First-principles data

[strained cells' levels (r²SCAN, without spin-orbit coupling)] BeCdGe2P4 [I-4]: deformation potential constant E_1 for electrons = 2.5 eV
[r²SCAN+rVV10] TlAgTe [Pnma]: shear modulus = 12 GPa, Young modulus = 32 GPa
[r²SCAN with the gap of HSE06, with independent particles] cubic Gd2O3: extinction coefficient k of the film at 193 nm = 0.47, optical constant n of the film at a wavelength of 193 nm = 2.63
[r²SCAN+rVV10] SrPa2B2O8 [R-3m]: atomic volume = 10.6 Å³ per atom
[Boltzmann equation in r²SCAN+rVV10] RbTlMn3Te4 [#55], temperature: 300 (remark: without scattering by spins): isotropically averaged lattice contribution to the thermal conductivity at room temperature (vdW-corrected r2SCAN) = 0.32 W/mK, minimum over directions of the lattice thermal conductivity κ_l at room temperature from r2SCAN Boltzmann transport = 0.21 W/mK, ratio of κ_L in the most conductive direction to that in the least conductive at room temperature (Boltzmann transport, r²SCAN) = 1.85
[r2SCAN] YZr2N3 [#164]: bulk modulus K = 229 GPa
[r²SCAN+rVV10] Tl5SrTiTaSe8 [#3]: density = 6.86 g/cc, energy relative to competing phases = 34 meV/atom, cohesive energy = 3.97 eV/atom
[HSE06] AgInGa2As2S2 [#26]: atomic volume = 23.8 Å³ per atom
[r2SCAN] LiVO3 [R3c]: density = 3.73 g/cc, energy relative to competing phases = 22 meV/atom, cohesive energy = 5.45 eV/atom [expt.: LiVO3 (monoclinic, C2/c): density 3.0005 g/cm³]
[an optimally tuned hybrid (PBE-based)] ScTaO4 [#113]: tuned amount of Fock exchange in the short range = 25.8 %, spatial spread of the Wannier orbital on which the hybrid functional is tuned = 1.13 Å²
[r²SCAN, from the optical spectrum] Sr2NbWO5N [Pmmm], wavelength: 633, thickness: 10: plasma frequency of the Drude term = 4.51 eV
[an optimally tuned hybrid with spin-orbit coupling] Sr2AuO3 [#12]: calculated E_gap = 2.19 eV
[r²SCAN+rVV10] MgSi2P2Cl2 [#166]: density = 2.37 g/cc, energy relative to competing phases = 9 meV/atom, cohesive energy = 4.07 eV/atom
[vdW-DF-cx] Na5Ca2LaN2 [#156]: density = 2.06 g/cc, energy relative to competing phases = 11 meV/atom, density of states at the Fermi energy = 0.34 per eV per atom
[G0W0 with spin-orbit coupling] rutile SnO2 [#136]: calculated E_gap = 3.41 eV [expt.: band gap 3.5 eV (n-type electrode)]
[r²SCAN+rVV10] Na2LaSbS4 [#5]: magnetization M = 0.00 μB/atom
[r2SCAN] CaDyTe2 [#123]: hyperbolic bandwidth = 0.00 eV, metric chroma (C*) = 24, L* value = 38, a* = 1, CIELAB b* = -24, lowest plasma energy ħω_p over all polarisations = 4.18 eV
[r²SCAN's bands fitted to HSE06's (with spin-orbit coupling)] CsSnSb [#186], temperature: 600, bands: hse06, carriers: holes, doping: 19: input bandgap (HSE06+SOC) = 0.47 eV
[r2SCAN] CoAl5Te3O18 [#12]: bulk modulus K = 230 GPa
[r2SCAN] TaNb6Al(312) surface [#200]: workfunction = 3.87 eV
[r2SCAN] Sr4In2S5 [#166], carriers: holes, per-atom: 0.05: r2SCAN superconducting transition temperature at a doping of 0.05 holes per atom = 0.3 K, r2SCAN-based critical temperature for superconductivity in anisotropic theory under p-type doping of 0.05 holes per atom = 0.3 K, λ (r2SCAN, 0.05 holes/atom) = 0.37, Allen–Dynes log-average phonon frequency (0.05 holes/atom, r2SCAN) = 12.8 meV
[Boltzmann equation in r²SCAN] PbTiO3 [#36], temperature: 300: orientation-averaged phonon thermal conductivity at room temperature from r²SCAN Boltzmann transport calculations = 3.16 W/mK, minimum over directions of the r2SCAN lattice thermal conductivity (LTC) at room temperature = 1.72 W/mK, lattice thermal conductivity anisotropy κ_max/κ_min at room temperature (r2SCAN) = 3.5, mean phonon Γ/ω (r2SCAN, 300 K) = 3.9 %, coherence fraction κ_C/(κ_P + κ_C) at room temperature from r2SCAN BTE calculations = 10.30 % [expt.: PbTiO3 (P4mm): thermal conductivity 2 W/(m K) (single crystal)]
[HSE06] Si3(BO3)4 [#220]: calculated E_gap = 7.99 eV
[r2SCAN] TaMo2 [#164]: shear modulus = 100 GPa, Young modulus = 266 GPa